[r2SCAN] Ca6Ta7N14 (P-1): least plasma energy over polarisations = 2.46 eV, ratio of the second-greatest to the greatest of the three principal plasma energies = 0.88, share of sunlight that a flat surface absorbs = 58 %, transmittance of daylight through a film 200 nm thick = 14 %, plasmonic quality −ε1/ε2 at 555 nm = 0.00, reflectance at 555 nm = 18 %
[r2SCAN] Mg₂AlTi₉N₁₂ (R3m, no. 160): least plasma energy over polarisations = 0.15 eV, ratio of the second-greatest to the greatest of the three principal plasma energies = 1, share of sunlight that a flat surface absorbs = 41 %, transmittance of daylight through a film 10 nm thick = 77 %, plasmonic quality −ε1/ε2 at 633 nm = 0.98, reflectance at 633 nm = 48 %
[PBEsol] Pr₂MgSn₄ (Pnma, no. 62), wavelength: 633, thickness: 10: least plasma energy over polarisations = 2.23 eV, ratio of the second-greatest to the greatest of the three principal plasma energies = 0.91, reflectance at 633 nm = 59 %, plasmonic quality −ε1/ε2 at 633 nm = 0.10, lightness L* = 81, redness a* = 0.00
[r2SCAN] Ge₄W₃N₉ (P6̄m2, no. 187): least plasma energy over polarisations = 0.01 eV, ratio of the second-greatest to the greatest of the three principal plasma energies = 1, share of sunlight that a flat surface absorbs = 72 %, transmittance of daylight through a film 200 nm thick = 4 %, plasmonic quality −ε1/ε2 at 555 nm = 0.00, reflectance at 555 nm = 28 %